DFT results

[r²SCAN+rVV10] methylated a-SiO2 (SiOCH model, 2.8 Si-CH3/nm², 1.4 OH/nm²) after the reaction O-H* + MoF6 → O-MoF5* + HF, H2 adsorbed, 1.45 nm² cell (remark: one patch of a glass that a learned potential made; the slab may have a lower form): shortest distance from the molecule's H to the surface's O = 2.90 Å, net Bader charge of the adsorbed molecule = 0.00 e